| Formula | Symmetry | Method | 400–700 nm absorption cross section per volume of a sphere in water in the small-particle limit [μm²/μm³] | 700–1350 nm absorption cross section per volume of a sphere in water in the small-particle limit [μm²/μm³] |
|---|---|---|---|---|
| LaYIr4 | F-43m | r2SCAN | 12 | 2.7 |